compound	space group	theory	result
PtVO4	I4_1md, no. 109	r²SCAN	bulk modulus divided by modulus of rigidity 2.48; compressional wave velocity 6.97 km/s; shear wave velocity 3.57 km/s; average elastic wave velocity vm 4.00 km/s; θ_Debye 547 K; minimum lattice thermal conductivity 1.7 W/m·K
UO2Br2·3H2O	P2_1/c, no. 14	r2SCAN shifted to the HSE06 gap+SOC	long-wavelength refractive index 1.76; clamped-ion dielectric permittivity ε(∞) 3.09; RI at 589 nm 1.82; long-wavelength Δn 0.024; 589 nm birefringence 0.055; νd 13
RuCuZn	P4/nmm, no. 129	r²SCAN	shear modulus 71.4 GPa; Young's modulus of elasticity 188 GPa; Poisson ratio (ν) 0.32; theoretical density 9.91 g cm⁻³; bulk modulus 165 GPa; universal anisotropic index 4.3
Ca2Pd3Cu	R-3m	r²SCAN	E_form -0.63 eV per atom
NdNiSi2	Cmcm	r²SCAN	⟨ε2^inter⟩ (800–2500 nm) 19
InCr3Te3	P6_3/m, no. 176	r²SCAN	VB1–VB2 splitting in the spin channel of the VBM 0.03 eV
La2Pd15Ag2	R-3m	r²SCAN	interband contribution to ε2 at 3 eV 13; interband contribution to ε2 at 5 eV 5.7
AgCuSn2S4	Fmm2	r²SCAN	electric field gradient (EFG) Vzz at tin nuclei 3.86 ×10²¹ V/m²; asymmetry parameter of the electric field gradient at Sn 0.88
FeAgSb6	C2/m, no. 12	r2SCAN+rVV10	absolute local spin moment on Fe including SOC 0.80 μB; net spin moment with SOC 0.68 μB per formula unit
RhIrPt2	I-4m2, no. 119	r²SCAN	N(EF) 1.24 per eV per atom
Ca2YMgO	P4/mmm	r²SCAN	ε′(633 nm) 0.70; imaginary part of the dielectric constant at a wavelength of 633 nm 13
RbNaAg2Cl4	I222	r2SCAN+rVV10	E_hull 52 meV atom⁻¹; cohesive energy 3.09 eV per atom; theoretical density 3.69 g cm⁻³